Simulation summary

Within r²SCAN, the Y5Pt2In4 (110) surface (space group #55) is found to have a surface energy of 1.24 J/m2.
Within r²SCAN, the Cr3Si4 (001) surface (space group #139) (non-spin-polarized) is found to have a surface energy of 2.52 J/m2.
The (111) surface of Pr3Os4Ge13 (space group Pm-3n) was studied in r²SCAN, where its surface energy equals 1.33 J/m2.
Within r²SCAN, the (211) surface of V5NiRh2 (space group P-4m2) is found to have a surface energy of 2.64 J/m2.
Within r²SCAN, the Li3Zn4AsS8 (101) surface (space group #81) is found to have a surface energy of 0.52 J/m2.
Within r2SCAN+D4, the (01-13) surface of ScI2 (space group P-3m1) is found to have a surface energy of 0.15 J/m2.
the Sc2TaN3 (101) surface (space group #62) was studied in r²SCAN, where its surface energy equals 1.78 J/m2.
Within r²SCAN, the (0001) surface of Be11GeSe12 (space group P-31m) (remark: perhaps lowered by a distortion) is found to have a surface energy of 0.04 J/m2.
Within r²SCAN, the Ba4WO7 (11-1) surface (space group #4) is found to have a surface energy of 0.59 J/m2.
the Nb2CoOsSn2 (001) surface (space group #122) was studied in r²SCAN, where its surface energy equals 1.96 J/m2.
the ordered Ta0.75Nb0.25Re (104) surface (space group #139) was studied in r²SCAN, where its surface energy equals 3.60 J/m2.
Within r2SCAN+rVV10, the HgGeSe (110) surface (space group #11) is found to have a surface energy of 0.36 J/m2.
the KAg3GaTa3O12 (02-21) surface (space group #148) was studied in r²SCAN, where its surface energy equals 0.84 J/m2.
the FrPaO3 (210) surface (space group #221) was studied in r2SCAN+rVV10, where its surface energy equals 0.95 J/m2.
The (0001) surface of NaCaPt6Au2B2 (space group P6/mmm) was studied in r²SCAN, where its surface energy equals 1.26 J/m2.
Within r2SCAN+rVV10, the (100) surface of LiIr4Bi12 (space group Im-3) is found to have a surface energy of 0.86 J/m2.